Computed values

We ran DFT-PBE on the (111) face of L12 TaCo<sub>3</sub> (space group Pm-3m) (t<sub>film</sub> = 8.4 Å) and found that its ⟨d<sub>NN</sub>⟩ is 2.507 Å, its film thickness measured between the outermost atomic centers is 6.185 Å and its minimum nearest-neighbour distance is 2.503 Å.